r²SCAN run on ordered Zr0.5Ti2.5Mn2 (P4/mmm, #123) finished: Vzz at the Zr nucleus = -6.94 ×10²¹ V/m², zirconium electric field gradient (EFG) asymmetry parameter = 0.00, Zr quadrupolar coupling magnitude = 29.5 MHz, max. NQR freq. (Zr) = 8.86 MHz
r²SCAN+rVV10 run on SnY2Rb2S6 (C2/m, #12) finished: Vzz at the Rb nucleus = -6.25 ×10²¹ V/m², rubidium electric field gradient (EFG) asymmetry parameter = 0.14, Rb quadrupolar coupling magnitude = 20.2 MHz, max. NQR freq. (Rb) = 10.1 MHz, Vzz at the Y nucleus = 2.72 ×10²¹ V/m², yttrium electric field gradient (EFG) asymmetry parameter = 0.01
r²SCAN run on Ir2EuB2 (Fddd, #70) finished: Vzz at the Eu nucleus = 11.8 ×10²¹ V/m², europium electric field gradient (EFG) asymmetry parameter = 0.11, Eu quadrupolar coupling magnitude = 258 MHz, max. NQR freq. (Eu) = 77.3 MHz, Vzz at the B nucleus = -1.24 ×10²¹ V/m², boron electric field gradient (EFG) asymmetry parameter = 0.97
r²SCAN run on MgZn4Ga2 (P-1) finished: Vzz at the Mg nucleus = -1.49 ×10²¹ V/m², magnesium electric field gradient (EFG) asymmetry parameter = 0.33, Mg quadrupolar coupling magnitude = 7.19 MHz, max. NQR freq. (Mg) = 2.11 MHz, Vzz at the Ga nucleus = -7.13 ×10²¹ V/m², gallium electric field gradient (EFG) asymmetry parameter = 0.32